DFT results

At the PBEsol on r2SCAN geometries level, Li solute in hafnium(IV) carbide (HfC) (space group Fm-3m) (element-rich limits at μ$_i$ = μ$_i$(pure element) or where a vacancy formation energy reaches zero, other compounds neglected) (remark: the same calculation in r2SCAN missed its lab check) shows an equilibrium activation energy Q for diffusion via Hf vacancies in the Hf-rich limit, measured from its lowest-energy site of 12.27 eV and an equilibrium activation energy for diffusion by the Hf vacancy mechanism, relative to its most stable site (C-rich limit) of 9.84 eV.

At the DFT (r2SCAN) level, Co solute in hafnium diboride (HfB$_2$) (space group P6/mmm) (element-rich limits at μ$_i$ = μ$_i$(pure element) or where a vacancy formation energy reaches zero, other compounds neglected) (remark: this method missed its lab check; may not be converged with the cell's size; this route is in doubt) shows an equilibrium activation energy Q for diffusion via Hf vacancies in the Hf-rich limit, measured from its lowest-energy site of 12.62 eV and an equilibrium activation energy for diffusion by the Hf vacancy mechanism, relative to its most stable site (B-rich limit) of 6.19 eV.